DFT results

Crystal & Space group & System & Functional & Remark & Result \\
\hline
reactant-side complex (gas-phase protolysis, In(OH)$_{2}$Cl + H$_{2}$O → In(OH)$_{3}$ + HCl) & - & 2S+1 = 1 & ωB97M-V//ωB97X-D3(BJ) & not checked against measurements & enthalpy at 298 K relative to the separated reactants -74.4 kJ/mol \\
rock salt AlN with Zn on 4.17% of the cation sites and O on 4.17% of the anion sites & - & stress-free, one quasi-random Al46Zn2N46O2 cell & r2SCAN+rVV10 & - & volume per cation site 16.56 Å³ \\
amorphous phase of In-Ga-Zn-O with 2:1:2 cation stoichiometry & - & O atom (bonded to 1 In and 3 Zn; 3.07 Å from the defect) at an O vacancy with one H 3.2 Å away (charge -1; as H on metal; the missing O was bonded to 1 In, 1 Ga and 2 Zn; the metals nearest to the vacant site are Ga at 1.5 Å, In at 1.9 Å, Zn at 2.2 Å, In at 3.0 Å and In at 3.6 Å) & r2SCAN meta-GGA & not checked against measurements; a learned potential made the glass; metals trap two of the electrons, and in HSE06 such forms are almost never as stable as charge +1; without the cell's charged background, about 0.2 eV higher per unit of positive charge; with the core hole its sign may differ & initial-state O 1s binding-energy shift (relative to its element's mean in the defect-free film) 0.09 eV; initial-state O 1s binding-energy shift (relative to the same atom without the defect) -0.08 eV \\
amorphous Si4O5N2 & - & one NH3 molecule, at one cell's bottleneck, in a ring of 7 Si, 3 N and 4 O atoms, centred 1.95 Å from the nearest atom of the undisturbed glass, closest contact H to O 2.32 Å, at the transition state & r2SCAN+rVV10 & a learned potential made the glass & Bader charge of the molecule 0.01 e; longest bond length in the molecule 1.018 Å; largest displacement of an atom of the glass 0.75 Å; strain energy of the glass 0.75 eV \\
initially clean W(110) surface with H at a coverage of 21.2 × 10¹⁴ cm⁻² & - & recoil ejection of W from the surface, kick along the outward normal to the W atom, which has 10 W-W and 4 W-H bonds to the surface and lies 1.21 Å below the highest atom, 0.85 nm² cell at 0 K, one trajectory after a recoil of 10.82 eV, the departing fragment being the kicked atoms with any ligands that hung on them, less any that have broken away & r2SCAN molecular dynamics & - & kinetic energy of the departing fragment along the normal (at 216.29 fs) 0.19 eV; kinetic energy of the departing fragment along the normal (at 308.64 fs) 0.39 eV; kinetic energy of the departing fragment along the normal (at 387.36 fs) 0.37 eV; kinetic energy of the departing fragment along the normal (at 468.47 fs) 0.31 eV \\
Si0.5Ge0.5(100)-(2×1), with one H on each dimer atom, then modified (H replaced by F: 0.8 per nm²) & - & recoil ejection of SiF from the surface, kick along the outward normal to the group SiF as a whole, which has 2 Si-Si and 1 Si-Ge bonds to the surface and whose Si lies 1.57 Å below the highest atom, 1.22 nm² cell at 0 K & r2SCAN+rVV10 on r2SCAN geometries & not checked against measurements & frozen-atom removal energy (to take neutral SiF far away with every atom frozen) 6.43 eV \\
monoclinic Al$_{7}$BN$_{8}$ & #8 & Ni substituting for Al, ordered alloy, Wyckoff position 4b, coordinated by 4 N at an average distance of 1.90 Å & DD-RSH-CAM & this method missed its lab check on levels & zero phonon line (electron capture at charge 0) 4.00 eV; relaxation energy (electron capture at charge 0) 1.05 eV; mean phonon energy (electron capture at charge 0) 83 meV; lower bound on the Huang Rhys factor (electron capture at charge 0) 12.8; classical barrier to nonradiative capture (electron capture at charge 0) 2.06 eV; emission peak if radiative (electron capture at charge 0) 2.95 eV \\
a-GaZnO (Ga:Zn = 2:1) & - & Zn atom (bonded to 4 O; 3.63 Å from the defect) at an O vacancy holding one H (charge +1; as H on metal; the missing O was bonded to 2 Ga and 1 Zn; nearest metals Ga at 1.8 Å, Zn at 2.1 Å, Ga at 2.7 Å, Ga at 3.6 Å and Ga at 3.6 Å) & r2SCAN meta-GGA & not checked against measurements; a learned potential made the glass; without the cell's charged background, about 0.2 eV higher per unit of positive charge; with the core hole its sign may differ & initial-state Zn 1s binding-energy shift (relative to its element's mean in the defect-free film) -0.28 eV; initial-state Zn 1s binding-energy shift (relative to the same atom without the defect) 0.10 eV \\